amorphous In-Ga-Zn-O (In:Ga:Zn = 1:4:1), O atom (neighbours Ga at 1.85 Å (which has 3 O), Ga at 1.89 Å (4 O), Ga at 1.90 Å (5 O); 2.15 Å from the defect) at an O vacancy holding one H (charge +1; as H on metal; the missing O was bonded to 3 Ga; nearest metals Ga at 1.7 Å, Ga at 1.9 Å, Ga at 2.4 Å, Ga at 3.6 Å and Ga at 3.8 Å) by LAK ΔSCF on r2SCAN geometries (remark: not checked against measurements; a learned potential made the glass; without the cell's charged background, about 0.2 eV higher per unit of positive charge) → O 1s core-level binding energy shift relative to the O average in the defect-free film 0.51 eV
Cl substituting for Si at the coincidence interface of C54 TiSi2(001) with bcc Ta(110), one solute atom per 1.18 nm², matched at 6:15 surface cells, rotated by 10.7°, Ta strained by 1.6% and 0.2%, with a the shortest axis and c the longest by RPBE (remark: the same calculation in r2SCAN missed its lab check; an idealized interface, with no sites tried inside the Ta; the conductor would break within itself first) → Δ(2γ_int) per solute atom in the Rice-Wang model, solute on the TiSi<sub>2</sub> fracture surface (negative = embrittling) -2.54 eV
first transition state in the aqueous cleavage of the Ge-F bond of Ge(OH)3-F by F⁻, 3 further explicit waters, etchant at 1 mol/L, associative path; at this point: Ge-F forms by B3LYP-D4/C-PCM → r(Ge–F_leaving) 1.781 Å, imaginary frequency magnitude 105 1/cm, d(Ge–F) of the forming bond 2.649 Å, entering group–reaction centre–leaving group angle 167 deg
alpha-aluminum(III) oxide (space group R-3c, rhombohedral), complex formed by a Ca substitutional on Al and a Ca substitutional on Al, charge -1, spin 1/2, about C1 symmetry, nucleus: Ca with 6 O at 2.05 to 2.40 Å, part of the defect, 2.22 Å from the atom with the most spin by r2SCAN on HSE06 geometries → ⁴³Ca nuclear quadrupole coupling constant -5.43 MHz, site spin magnetisation (Voronoi-cell integration) -0.004 electrons
tetragonal strontium titanium trioxide (space group I4/mcm, tetragonal), Co substitutional on Ti, charge 0, spin 1/2, about C1 symmetry, nucleus: O with 1 Ti at 1.93 Å, 1 Co at 1.94 Å and 4 Sr at 2.66 to 2.78 Å, 1.94 Å from the atom with the most spin by PBEsol on HSE06 geometries (remark: some of the distortion may be the host's own) → Fermi contact hyperfine coupling a<sub>iso</sub> of ¹⁷O -2.00 MHz, ¹⁷O anisotropic hfi parameter (A∥ − a)/2 -4.97 MHz, e²qQ/h for ¹⁷O -4.50 MHz, site spin magnetisation (Voronoi-cell integration) 0.023 electrons
β-gallium sesquioxide (space group C2/m, monoclinic), complex formed by a S substitutional on O and the O vacancy, at O sites with 3 Ga neighbors (average 1.91 Å) and 4 Ga neighbors (average 2.01 Å), spin moment 0 μB in the +2 charge state and 1 μB in the +1 charge state, with the +1 charge state in a metastable structure by DD-r2SCAN (remark: one charge is never the lowest (negative U); the host also self-traps holes; such values missed their lab check) → vertical emission energy for radiative hole capture at charge state +1 3.58 eV
otherwise H-covered Si(001)-2×1, band of the symmetric Si-H stretch of SiH3 bonded to Si (one mode per cell) at the reacting site after the step SiH3Cl(g) → SiH3* + Cl* (at the two atoms of one dimer (bare Si and bare Si)), 2.4 nm² cell by PBEsol (remark: the product may have lower forms) → d<sub>avg</sub> of the bonds involved in the stretching mode 1.500 Å
RuO<sub>2</sub> (ruthenia) (space group P4<sub>2</sub>/mnm, tetragonal), one He atom captured by the O monovacancy, He coordination: 3 Ru + 1 O by r²SCAN (remark: run without spin, though r2SCAN would give the crystal moments; it has a very soft mode at the vacancy, so its vibrations are rough) → imaginary vibrational energy ħω of He in the fixed host (lowest of three modes) 6 meV, intermediate ħω of the three localized He modes in a rigid host lattice 37 meV, energy of the highest of the three local vibrational modes of He in a frozen host lattice 64 meV